Simulation summary

With r²SCAN, we obtain for Sc6ZnGa5 (space group Cmmm) an enthalpy of formation of -0.61 eV atom⁻¹. With r²SCAN, we obtain for tetragonal VCr2Co5 (space group I4/mmm, no. 139) an enthalpy of formation of 0.09 eV atom⁻¹. With r²SCAN+rVV10, we obtain for C19H11N3 (space group P-1) an enthalpy of formation of 0.18 eV atom⁻¹. With r²SCAN, we obtain for tetragonal ReAlSi (space group P4/nmm, no. 129) an enthalpy of formation of -0.52 eV atom⁻¹. Calculations on La2Sc2Ga2O (space group I4/mmm) with r²SCAN yield an enthalpy of formation of -1.44 eV atom⁻¹. With r²SCAN, we obtain for monoclinic Ca2ScHfP4 (space group P2/m, no. 10) an enthalpy of formation of -1.40 eV atom⁻¹. Calculations on CdIrBr6 (space group C2/m) with r²SCAN+rVV10 yield an enthalpy of formation of -0.49 eV atom⁻¹. Calculations on rhombohedral Li3Al3SiO8 (space group R-3m, no. 166) with r²SCAN yield an enthalpy of formation of -2.95 eV atom⁻¹.